DFT results

Task: estimate the PW6B95-D3(BJ)//ωB97X-D3(BJ) result for gaseous Ir(OH)3F3 (remark: strong spin-orbit coupling is left out).
Answer: energy of the doublet relative to the quartet 31.9 kJ/mol